Q: What does DFT-r2SCAN give for RuAl (CsCl prototype), Σ3 (111)[1-10] symmetric tilt grain boundary, Ag on Ru site (lowest-energy site, one solute atom per 0.62 nm²)?
A: The shortest Ag–Al interatomic distance involving the solute is 2.66 angstrom, the shortest Ag–Ru interatomic distance involving the solute is 2.91 angstrom, the net Bader charge of the Ag solute is -0.85 e and the Voronoi polyhedral volume of the Ag solute atom is 14.4 Å^3.